carbon dioxide in R-3c, rhombohedral, pressurized to 1 GPa by r2SCAN -> median optical transition energy 9.953 eV
V2MoWS8 in Pmm2 by r2SCAN+rVV10 -> D(E) averaged from about 0.4 eV below to about 0.4 eV above EF 0.462 states/eV per atom
Ag2Li2TiS4 in I-42m by PET-OMat-S (machine-learned potential) -> K0 39 GPa
Sr2SnI6 in R-3m, rhombohedral by r2SCAN -> electron band mass 0.43 m_e
ordered RuAl1.5Ga0.5 in C2, monoclinic by WC (remark: doubtful: the gap is so narrow that the bands may be crossed or inverted) -> calculated energy gap 0.09 eV
CF2O3S2 in P3121, trigonal by HSE06+D3(BJ) -> calculated energy gap 4.12 eV
calcium sulphate in I41/a, tetragonal by GW (G₀W₀@PBE) -> calculated energy gap 9.17 eV
C6H7N3O3 in P21/c, monoclinic, +0.8% (001) biaxial strain by r2SCAN+D3(BJ) -> longest N–neighbour distance in the first coordination sphere 1.038 Å, ε⊥ (normal to the (001) plane) -0.692 %
thulium oxyselenide in P-3m1, trigonal by HSEsol -> magnetic moment per atom 0.80 Bohr magnetons per atom
Ti3IrNi3Si5 in R3m, rhombohedral by r2SCAN -> D(E) averaged from about 0.4 eV below to about 0.4 eV above EF 0.421 states/eV per atom
LaCd2SiN in Cmcm, orthorhombic by r2SCAN -> reflectance at 589 nm 49.81 %, index of refraction n for 589 nm light 3.991, absorption index k at 589 nm 2.626, index of refraction n for 193 nm light 1.095, absorption index k at 193 nm 1.791
C10H4F2O2Te in Pnma, orthorhombic by r2SCAN+D3(BJ) -> Voigt–Reuss–Hill shear modulus 4.15 GPa, VRH Young's modulus 11.06 GPa, Poisson's ratio (Voigt–Reuss–Hill average) 0.333